substitutional Pt on the Mo site at the MoSi2(110)/Si(001) interface, 1.12×10¹⁴ per cm² by DFT (r2SCAN) (remark: another sort of site lies lower; an idealized interface; this method failed its lab check) => dopant energy at the interface relative to that in bulk MoSi2 -1.72 eV, electron barrier change due to interface doping, Φ_Bn(doped) − Φ_Bn(clean) -0.03 eV
phosphorus substituted for nitrogen at the interface of Al0.25Ga0.75N grown on GaN(0001), 2.85×10¹⁴ per cm² by DFT (r2SCAN) => dopant energy at the interface relative to that in bulk GaN -0.02 eV, dopant energy at the interface relative to that in bulk Al0.25Ga0.75N -0.35 eV, impurity energy difference (Al0.25Ga0.75N bulk minus GaN bulk) 0.33 eV, band offset shift (Al0.25Ga0.75N − GaN) -0.19 eV
Ga in place of Ge at the interface of Y3Ge5(0001) on Ge(111), 1.2×10¹⁴ per cm² by DFT (r2SCAN) (remark: the reference site may not be converged; an idealized interface; this method failed its lab check) => segregation energy from bulk Ge -0.49 eV
H as an interstitial at the interface of CoSi2(110) on Si(110), 1.59×10¹⁴ per cm² by hybrid DFT (HSE06) (remark: the contact is strongly strained; an idealized interface; the same calculation in r2SCAN failed its lab check) => segregation energy from bulk Si -1.86 eV, dopant energy at the interface relative to that in bulk CoSi2 -0.78 eV, transfer energy from bulk Si to bulk CoSi2 -1.08 eV
Zr in place of Pt at the interface of PtSi(110) on Si0.5Ge0.5(111), 1.25×10¹⁴ per cm² by hybrid DFT (HSE06) (remark: another sort of site lies lower; an idealized interface; the same calculation in r2SCAN failed its lab check) => dopant energy at the interface relative to that in bulk PtSi -0.76 eV
CoSi2/Si(001) contact with the sevenfold interface structure and Te dopant atoms on interfacial Si sites, 1.69×10¹⁴ per cm² by DFT (r2SCAN) (remark: the contact is strongly strained; a lone dopant may differ; an idealized interface; this method failed its lab check) => segregation energy from bulk Si -1.08 eV, dopant energy at the interface relative to that in bulk CoSi2 -1.16 eV
Al- or In-site Ge at the In0.5Al0.5As-on-InP(001) interface, 0.72×10¹⁴ per cm² by DFT (r2SCAN) => dopant energy at the interface relative to that in bulk InP -0.06 eV, dopant energy at the interface relative to that in bulk In0.5Al0.5As 0.00 eV
NiSi(001)/Si(001) interface with Sc substituted for Ni, 0.56×10¹⁴ per cm² by DFT (r2SCAN) (remark: another sort of site lies lower; a nearly equal site gives another shift; the contact is strongly strained; an idealized interface; this method failed its lab check) => dopant energy at the interface relative to that in bulk NiSi -2.30 eV
Al in place of Si at the interface of CoSi2(111) on Si(111), type A, 0.65×10¹⁴ per cm² by DFT (r2SCAN) (remark: the contact is strongly strained; an idealized interface; this method failed its lab check) => segregation energy from bulk Si -1.34 eV, dopant energy at the interface relative to that in bulk CoSi2 -0.49 eV
S in place of As at the interface of TiN(001) on In0.5Ga0.5As(001), 1.44×10¹⁴ per cm² by DFT (r2SCAN) (remark: the reference site may not be converged; an idealized interface; this method failed its lab check on Si and Ge) => dopant energy at the interface relative to that in bulk In0.5Ga0.5As -1.23 eV
substitutional Nb on the Ti site at the TiSi(111)/Si(001) interface, 1.12×10¹⁴ per cm² by hybrid DFT (HSE06) (remark: an idealized interface; the same calculation in r2SCAN failed its lab check) => dopant energy at the interface relative to that in bulk TiSi -0.08 eV, electron barrier change due to interface doping, Φ_Bn(doped) − Φ_Bn(clean) -0.03 eV
Ga- or In-site Be at the In0.5Ga0.5As-on-InP(001) interface, 1.43×10¹⁴ per cm² by hybrid DFT (HSE06) => dopant energy at the interface relative to that in bulk InP -0.31 eV, dopant energy at the interface relative to that in bulk In0.5Ga0.5As 0.02 eV, impurity energy difference (In0.5Ga0.5As bulk minus InP bulk) -0.32 eV
B_Si at the Pt2Si(001)/Si(001) interface, 0.84×10¹⁴ per cm² by DFT (r2SCAN) (remark: the contact is strongly strained; the reference site may not be converged; an idealized interface; this method failed its lab check) => segregation energy from bulk Si -0.32 eV, dopant energy at the interface relative to that in bulk Pt2Si -1.34 eV
SiO2 layer on 4H-SiC(0001) with Si replaced by Al at the interface, 1.74×10¹⁴ per cm² by DFT (r2SCAN) (remark: an idealized interface; this method failed its lab check) => energy change on moving the dopant from bulk 4H-SiC to the interface -0.51 eV
substitutional N on Ge or Si sites at the Ge/Si(111) interface, 1.95×10¹⁴ per cm² by DFT (r2SCAN) (remark: another sort of site lies lower) => segregation energy from bulk Si -0.08 eV, segregation energy from bulk Ge -0.58 eV, transfer energy from bulk Si to bulk Ge 0.50 eV
substitutional Co on the Ni site at the NiGe(101)/Ge(111) interface, 0.9×10¹⁴ per cm² by DFT (r2SCAN) (remark: an idealized interface; this method failed its lab check) => dopant energy at the interface relative to that in bulk NiGe -0.14 eV, electron barrier change due to interface doping, Φ_Bn(doped) − Φ_Bn(clean) 0.01 eV